Task: estimate the HSE06 result for CaCu2Se3SiTe in Cm.
Answer: volume per atom 25 Å³ per atom

Q: What does mBEEF give for the point defect Sc(Zr) in Mg2ZrPt3 intermetallic in P4/mmm (substituted fraction x = 1/4)?
A: The density of electronic states g(E) within roughly 0.4 eV on either side of the Fermi level is 0.429 states/eV per atom.

Q: What does r²SCAN+SOC give for a (100)-oriented surface of IrPt intermetallic in P4/nmm (8.2 Å thick)?
A: The surface energy per unit area is 2.6 J m-2.

Q: What does PET-OMat-S (machine-learned potential) give for Na substituting for Al in AlN in F-43m (1 in 27)?
A: The energy of substitution is 6.8 eV.

Q: What does r²SCAN give for a (110)-oriented surface of CoAg3Zn4 intermetallic in P4/mmm (6.0 Å thick) (remark: doubtful)?
A: The density of electronic states g(E) within roughly 0.2 eV on either side of the Fermi level is 0.377 states/eV per atom.

Task: estimate the PBEsol result for the neutral point defect V(Rh) (site 2 of 4) in calcium scandium rhodium phosphide Ca2ScRh7P3 in I-4m2 (pure-element reservoirs, 26-atom supercell).
Answer: defect formation enthalpy ΔHf 1.2 eV

Q: What does PBEsol give for the InPd2RhSn2Y3(110) surface in Amm2 (5.3 Å thick)?
A: The density of electronic states g(E) within roughly 0.2 eV on either side of the Fermi level is 0.801 states/eV per atom.

Q: What does r²SCAN give for Mo8Co3Ir5 intermetallic in Fmm2?
A: The mass density is 14.05 g cm⁻³, the avg. NN distance rNN is 2.657 angstrom, the lattice parameter along the a axis is 8.759 angstrom, the cell parameter along the b axis is 10.82 angstrom, the length of lattice vector c is 9.501 angstrom and the mean nearest-neighbour (NN) distance of iridium for a coordination number of 12 is 2.715 angstrom.

Q: What does HSE06 give for LuB12 in Fm-3m?
A: The calculated VBM–CBM gap is 0.0 eV.
Measurements on LuB12 (Fm-3m) find a band gap of 0 eV (a metal, no gap).

Q: What does HSE06 give for Ba2Se3Sr2Te in I4/mmm?
A: The calculated VBM–CBM gap is 2.7 eV.

Task: estimate the MACE-MPA-0 (machine-learned potential) result for the manganese iridium nitride Mn2IrN in P-6m2.
Answer: volume per atom 11 Å³ per atom

Q: What does HSE06 give for a (010)-oriented surface of beryllium mercury telluride BeHg5Te6 in Cm (13.5 Å thick)?
A: The calculated VBM–CBM gap is 1.2 eV.